Calculations on CdZn5S3Se3 (P3m1) with DFT-r2SCAN yield a unit-cell edge length a of 3.947 Å and a unit-cell parameter c of 19.59 Å.
With optB88-vdW, we obtain for ScSbSe2Te (R3m) a formation energy per atom of -0.90 eV/atom.
Calculations on the (11-20) face of Al2InBP4 (P3m1, trigonal) (7.5 Å slab) with DFT-PBEsol yield an E_surf of 0.45 J m-2.
Calculations on the V_O^{0} defect (next to 6 Mg) in ZnMg4O5 (C2/m, monoclinic) (calculated in a cell of 30 atoms) with DFT-PBEsol yield a mean radial shift ⟨Δr⟩ of the defect's first neighbours (negative if inward) of 0.017 Å and a largest host-atom relaxation distance of 0.024 Å.